Simulation summary

- orthorhombic RuTaO₄ [Cmmm]: PBEsol formation enthalpy -1.98 eV/atom
- zinc-blende SiGe [F-43m]: r2SCAN formation enthalpy 0.02 eV/atom
- Ga8P7As [Cm]: PBE+D3 (remark: doubtful: it includes the strain energy of another functional's geometry) formation enthalpy -0.31 eV/atom
- Nb2HfO6 [P42/mnm]: LDA (remark: doubtful: it includes the strain energy of another functional's geometry) formation enthalpy -3.26 eV/atom
- monoclinic Ga₄Al₃N₄As₃ [Cm]: PBE+D4 formation enthalpy -0.50 eV/atom
- monoclinic CoAuCu₂Sn₄ [P2/m]: PBEsol formation enthalpy -0.10 eV/atom
- cubic ThO₂: PBEsol formation enthalpy -3.97 eV/atom; vs experiment: formation enthalpy = -292.6 kcal/mol (cubic)
- trigonal Y₂AuAlTe₅ [P3m1]: rev-vdW-DF2 formation enthalpy -0.77 eV/atom